Calculated properties

IrLaPt in P-6m2, using the LaIrNi cell parameters | r2SCAN | N(E) within ~0.2 eV of E_F: 0.403 states/eV per atom | mean Fermi speed: 2.616 10⁵ m/s | direction-averaged Drude plasma frequency: 2.034 eV | unscreened plasma energy in the basal plane: 1.990 eV | ω_p ∥ c: 2.118 eV | bulk resistivity × MFP, directional mean: 44.86 10⁻¹⁶ Ω m²
ZrSn in P4/mmm | r2SCAN | N(E) within ~0.2 eV of E_F: 0.480 states/eV per atom | direction-averaged Drude plasma frequency: 5.301 eV | unscreened plasma energy in the basal plane: 5.785 eV | ω_p ∥ c: 4.169 eV | bulk resistivity × MFP, directional mean: 13.30 10⁻¹⁶ Ω m² | in-plane ρ_0 × λ (⊥ c): 11.60 10⁻¹⁶ Ω m²
IrSiY2 in Amm2 | HISS | N(E) within ~0.2 eV of E_F: 0.438 states/eV per atom | mean Fermi speed: 4.084 10⁵ m/s | shear modulus (VRH average): 38.73 GPa | aggregate Young's modulus Y (VRH): 103.0 GPa | Hill-averaged Poisson ratio: 0.330 | speed of sound (longitudinal, polycrystalline): 4.501 km/s
ordered Sn0.375Ge0.625 in P-4m2, (110) plane strained biaxially by +0.75% | PBEsol | N(E) within ~0.2 eV of E_F: 0.069 states/eV per atom | energy difference ΔE with respect to the unstrained lattice: 0.880 meV per atom | avg. in-plane stress (+ = tension): 0.674 GPa